Computed values

- cubic Ca3AlO (Pm-3m): PET-OMat-S (machine-learned potential) K_0 50 GPa
- tetragonal Cd2SePo (I-42d): PET-MAD-S 1.6 (machine-learned potential) K_0 41 GPa
- orthorhombic Fe2Ir (Cmcm): PET-OMat-S (machine-learned potential) (remark: not the ground state) K_0 135 GPa
- rhombohedral Co3Zn (R-3m): DFT-PBEsol K_0 197 GPa
- orthorhombic Ba4Ag3Al (Pmm2): PET-OMat-S (machine-learned potential) K_0 20 GPa
- NaRhS2 (P-3m1): AM05 K_0 73 GPa
- hexagonal Zr6RuTe2 (P-62m): HSE12s K_0 127 GPa
- monoclinic Li2BaCaBi2 (C2/m): DFT (r2SCAN) K_0 32 GPa